DFT results

With r2SCAN+rVV10//rev-vdW-DF2, we obtain for NH$_{2}$NH on the TMM-covered Ru(0001) surface (2.9 TMM nm⁻²) (1.02 nm² cell, tmm: trimethylenemethane) (remark: the same calculation in rev-vdW-DF2 missed its lab check on clean surfaces) an E$_{f}$ (vs. NH$_{3}$(g), H$_{2}$(g)) of 1.03 eV and a change in adsorption energy relative to the clean surface (positive = weaker binding) of 0.98 eV. With HISS, we obtain for an O vacancy near the interface of orthorhombic HfO$_{2}$(100) on amorphous SiO$_{2}$ (0.6 Å into the amorphous SiO2 from interface 1, at a site bonded to 1 Hf + 1 Si, Fermi level at the VBM of orthorhombic HfO2, against O2 molecules) (remark: one site in one model; not checked against measurements) a defect formation energy in charge state +2 of -2.77 eV, a defect formation energy in charge state +1 of 2.01 eV, a defect formation energy in charge state 0 of 5.53 eV and a defect formation energy in charge state -1 of 11.89 eV. Calculations on C2(ads) on Ti$_{5}$Si$_{3}$(0001) with Si/Ti termination with RPBE//rev-vdW-DF2 (remark: the same calculation in rev-vdW-DF2 missed its lab check; the program warned about an electronic state; an adsorbed atom has sunk below the surface) yield an E$_{f}$ (vs. CH$_{4}$(g), H$_{2}$(g)) of 1.88 eV. Calculations on oxygen interstitial (O_i) in amorphous In-Zn oxide with In:Zn = 2:1 (site-averaged, E$_{F}$ at the CBM, relative to ½O$_{2}$) with r2SCAN (remark: a learned potential made the glass; not checked against measurements, and a related check on crystals missed) yield a formation energy in charge state -2 of -0.39 eV.